Simulation summary

Crystal  Symmetry  System  Method  Result  lab value
anti-CdCl2-type caesium oxide  -  (0001)-plane biaxial strain: +1.2%  LDA  lowest ω$_{opt}$(Γ) (< 0 if imaginary) 54.09 cm^-1  -
ordered WSe$_{1.75}$Te$_{0.25}$  Cm, No. 8  under biaxial strain of +2.4% in the (100) plane, other dimensions fixed  PET-OMat-S+D3(BJ) (machine-learned potential)  strain energy per atom 15.37 meV/atom; average in-plane normal stress (+ tensile, − compressive) 4.763 GPa  -
hcp nickel  P6$_{3}$/mmc, No. 194  under biaxial strain of +3% in the (0001) plane, other dimensions fixed  PBE  near-Fermi-level density of states (DOS, window half-width ≈ 0.2 eV) 2.127 states/eV per atom; degree of spin polarisation around E$_{F}$ -83.92 %; largest on-site spin moment 0.703 Bohr magnetons  unstrained Ni (fcc, Fm-3m): ordered moment = 0.6 μB (for Ni, 0 K, neutron diffraction)
Ga2AlAs3  P-4m2  +1.5% biaxial strain in the (110) plane  PBEsol  volume per atom 23.4 Å³ per atom  -